{"compound": "digallium pentatelluride", "space_group": "I4/m", "system": "W_Te defect (4-fold site), 1 in 20", "method": "GGA-PBEsol", "total magnetization of the cell [μ_B]": 4, "largest on-site spin moment [μ_B]": 2.634}
{"compound": "Cs2IrClBr5", "space_group": "I4mm", "method": "BEEF-vdW", "density of states within about 0.2 eV of the Fermi energy [states/eV per atom]": 0.792, "spin polarisation near the Fermi level [%]": -82.50, "largest on-site spin moment [μ_B]": 0.589}